{"formula": "MgPd3B", "sg": "No. 127", "xc": "r²SCAN", "interband ε2 (0.5 eV)": 41, "interband ε2 (0.75 eV)": 19, "interband ε2 (1 eV)": 18, "interband ε2 (1.25 eV)": 23, "interband ε2 (1.5 eV)": 25, "interband ε2 (2 eV)": 19}
{"formula": "Zr5Te4", "sg": "No. 87", "xc": "r²SCAN", "interband ε2 (3 eV)": 9.1, "interband ε2 (5 eV)": 8.0}
{"formula": "Mg8PdCu2", "sg": "No. 71", "xc": "r²SCAN", "interband ε2 (0.5 eV)": 115, "interband ε2 (0.75 eV)": 56, "interband ε2 (1 eV)": 29, "interband ε2 (1.25 eV)": 17, "interband ε2 (1.5 eV)": 14, "interband ε2 (2 eV)": 24}
{"formula": "Sr3Au3In8", "sg": "No. 71", "xc": "r²SCAN", "interband ε2 (3 eV)": 11, "interband ε2 (5 eV)": 4.0}
{"formula": "LaY2Cu3", "sg": "No. 123", "xc": "r²SCAN", "interband ε2 (3 eV)": 8.1, "interband ε2 (5 eV)": 8.5}
{"formula": "BaPd2GaAl2", "sg": "No. 63", "xc": "r²SCAN", "interband ε2 (0.5 eV)": 70, "interband ε2 (0.75 eV)": 44, "interband ε2 (1 eV)": 29, "interband ε2 (1.25 eV)": 23, "interband ε2 (1.5 eV)": 19, "interband ε2 (2 eV)": 19}
{"formula": "Ni2PdGe4", "sg": "No. 166", "xc": "r²SCAN", "interband ε2 (3 eV)": 15, "interband ε2 (5 eV)": 9.9}
{"formula": "Mo2SbS2", "sg": "P21/m", "xc": "r²SCAN", "interband ε2 (3 eV)": 15, "interband ε2 (5 eV)": 11}
{"formula": "rhodium diphosphide", "sg": "No. 58", "xc": "r²SCAN", "interband ε2 (3 eV)": 15, "interband ε2 (5 eV)": 12}
{"formula": "Fe2VAl", "sg": "P4/mmm", "xc": "r²SCAN", "interband ε2 (3 eV)": 32, "interband ε2 (5 eV)": 9.7}
{"formula": "Ca2Mg3Ir", "sg": "No. 194", "xc": "r²SCAN", "interband ε2 (0.5 eV)": 91, "interband ε2 (0.75 eV)": 62, "interband ε2 (1 eV)": 39, "interband ε2 (1.25 eV)": 29, "interband ε2 (1.5 eV)": 21, "interband ε2 (2 eV)": 14}
{"formula": "Mg2Zr3Ag2", "sg": "No. 65", "xc": "r²SCAN", "interband ε2 (0.5 eV)": 87, "interband ε2 (0.75 eV)": 57, "interband ε2 (1 eV)": 47, "interband ε2 (1.25 eV)": 40, "interband ε2 (1.5 eV)": 40, "interband ε2 (2 eV)": 24}
{"formula": "Ba5LaPt4", "sg": "No. 12", "xc": "r²SCAN", "interband ε2 (3 eV)": 7.6, "interband ε2 (5 eV)": 5.6}
{"formula": "Ti6ON5", "sg": "No. 12", "xc": "r²SCAN", "interband ε2 (3 eV)": 2.7, "interband ε2 (5 eV)": 4.6}
{"formula": "LaIr2GaGe", "sg": "No. 129", "xc": "r²SCAN", "interband ε2 (0.5 eV)": 47, "interband ε2 (0.75 eV)": 30, "interband ε2 (1 eV)": 20, "interband ε2 (1.25 eV)": 17, "interband ε2 (1.5 eV)": 23, "interband ε2 (2 eV)": 15}
{"formula": "Y6Mg5In", "sg": "Cmmm", "xc": "r²SCAN", "interband ε2 (3 eV)": 12, "interband ε2 (5 eV)": 5.7}